4H-SiC (000-1) covered by SiO2 by r2SCAN with dielectric-dependent hybrid r2SCAN band edges (remark: a learned potential made the glass; this method missed its lab check) => valence band offset (hole barrier) 3.93 eV, IPE barrier Φe 5.74 eV; vs experiment: the interface of SiO2 with SiC (4H): valence band offset = 2.9 eV (SiC's edge is the higher, (0001) face, internal photoemission)
crystalline IrZn in contact with HfO2, with 7 interfacial O atoms per nm² by r2SCAN with HSE06 band edges (remark: a learned potential made the glass; doubtful) => p-type barrier height 2.673 eV
crystalline HfN in contact with ZrO2 by r2SCAN with HSE06 band edges (remark: a learned potential made the glass; doubtful) => p-type barrier height 4.312 eV
largely disordered CrSr in contact with ZrO2, with 4.5 interfacial O atoms per nm² by r2SCAN with HSE06 band edges (remark: a learned potential made the glass; doubtful) => p-type barrier height 4.442 eV